First-principles data

Task: estimate the PET-OMAD-S (machine-learned potential) result for Ge₄NbTi (space group No. 22).
Answer: B_0 131 GPa

Q: What does PBE give for Ca2ZnN2 (space group I4/mmm) (remark: doubtful)?
A: The relative permittivity ε_r (electronic contribution, averaged over directions) is 6.315 and the polarization-averaged long-wavelength refractive index is 2.513.

Q: What does HSE06 give for the (11-20) surface of wurtzite AlN (space group P63mc) (9.3 Å film)?
A: The computed electronic band gap is 4.24 eV.
In the lab, bulk AlN (wurtzite, P63mc) shows a band gap of 6.2 eV (298 K).

Task: estimate the PBEsol result for a (100) slab of O₆SnSr₂Ti (space group No. 87) (11.2 Å film).
Answer: average nearest-neighbour interatomic distance 2.044 Å, z_max − z_min of the slab's atomic positions 10.60 Å and shortest interatomic distance 1.753 Å

Task: estimate the PBE result for a neutral Se vacancy (13-fold site) in a sheet of SrHfSe6 (32-atom cell).
Answer: thickness d from the bottommost to the topmost atom 8.781 Å, average outward displacement of the defect's nearest neighbors -0.055 Å and largest host-atom relaxation distance 0.291 Å

Q: What does AM05 give for a neutral F interstitial in monoclinic HfO2 (space group P21/c) (24-atom cell)?
A: The net magnetic moment of the simulation cell (spin only) is 1 Bohr magnetons and the largest on-site spin moment is 0.448 Bohr magnetons.

Task: estimate the r²SCAN result for 4H-CSi.
Answer: computed minimum vertical band gap 3.812 eV
Experimentally, CSi (cubic, F-43m) has a smallest direct gap of 6.0 eV (300 K).

Task: estimate the LDA result for a (110) slab of CdTe (4.7 Å film).
Answer: computed electronic band gap 1.81 eV
Measurements on bulk CdTe (F-43m) find a band gap of 1.45 eV (bulk).

Task: estimate the RPBE result for a (010) slab of ordered Hf₀.₅Zr₀.₅O₂ (space group No. 7) (5.3 Å film).
Answer: conduction band minimum below the vacuum level 3.03 eV

Task: estimate the PBE result for Al₄As₂PSb (space group No. 6).
Answer: formation enthalpy -0.40 eV atom⁻¹

Task: estimate the r²SCAN result for CHfNZr (space group No. 160).
Answer: mean atomic volume 12.3 A^3/atom

Task: estimate the HSE06@PBE result for Br replacing S (Br_S) (site 2 of 3) in a sheet of MoS₃Se₃W₂ (1 in 9).
Answer: ionisation energy 4.09 eV

Task: estimate the PET-MAD-S 1.6 (machine-learned potential) result for CNNbW (space group No. 156).
Answer: mean atomic volume 10.8 A^3/atom

Task: estimate the PBEsol result for a (010) slab of Al₄Cu₅Ir (space group No. 12) (6.0 Å film).
Answer: work function φ 4.73 eV

Task: estimate the PBE result for neutral interstitial H (Hᵢ) in OZn (36-atom cell, Zn-rich) (remark: doubtful: it includes the strain energy of another functional's geometry).
Answer: energy of formation 1.37 eV

Q: What does PBE give for a (11-20) slab of ordered In₀.₈Ga₀.₂Sb (space group No. 160) (4.6 Å film)?
A: The γ_surf is 0.29 J m⁻².

Q: What does PBEsol give for a (10-10) slab of MoW₂ (space group No. 164) (15.4 Å film)?
A: The computed electronic band gap is 0.00 eV.

Q: What does r²SCAN give for the (100) surface of MnP (space group Pnma) (10.3 Å film) (remark: doubtful: it includes the strain energy of another functional's geometry)?
A: The γ_surf is 2.25 J m⁻².

Task: estimate the PET-OMAD-S (machine-learned potential) result for a (0001) slab of trigonal Te (space group No. 152) (9.9 Å film).
Answer: γ_surf 0.43 J m⁻²

Q: What does PET-OMAD-S (machine-learned potential) give for a (110) slab of CHf₃N₂ (space group No. 139) (4.6 Å film)?
A: The γ_surf is 1.63 J m⁻².

Task: estimate the LDA result for the (11-20) surface of layered LiMoO2 (space group R-3m) (5.5 Å film) (remark: doubtful: the gap is so narrow that the bands may be crossed or inverted).
Answer: computed electronic band gap 0.14 eV

Task: estimate the PBEsol result for ordered PtGe₀.₅Si₀.₅ (space group No. 26).
Answer: near-Fermi-level density of states (DOS, window half-width ≈ 0.4 eV) 0.261 states/eV per atom

Task: estimate the LDA result for a sheet of Sn2S3Se (space group C2/m) (2 layers) (remark: doubtful).
Answer: electron band mass 0.36 mₑ

Task: estimate the MACE-MPA-0 (machine-learned potential) result for a neutral N vacancy (next to 3 Ta and 3 Ti) in TiTaNb2N4 (space group P3m1) (under +1.5% of biaxial strain in the (0001) plane, 32-atom cell, from the pure elements).
Answer: energy of formation 2.03 eV